Simulation summary

Crystal & Space group & System & Theory & Remark & Root mean square deviation (RMSD) of atomic positions from the lattice sites [angstrom] & Peak principal strain w.r.t. the perfect crystal of equal volume, any cell, error up to 2 percentage points [%] \\
\hline
metallic rhodium & Fm-3m, #225 & Ge randomly substituted for Rh, 5.8 per 100 lattice sites & PBEsol & - & 0.03 & 0.2 \\
Cu & Fm-3m & randomly placed S atoms on Cu sites, 2.9 per 100 lattice sites & PBEsol & - & 0.04 & 0.7 \\
aluminium & Fm-3m, #225 & Rh randomly substituted for Al, 12.0 per 100 lattice sites & PBEsol & - & 0.13 & 0.5 \\
nickel monosilicide & Pnma, #62 & Al randomly substituted for Si, 12.0 per 100 lattice sites, or 24% of the Si sites & PBEsol & a cell changed shape, which a film might not allow & 0.11 & 4.6 \\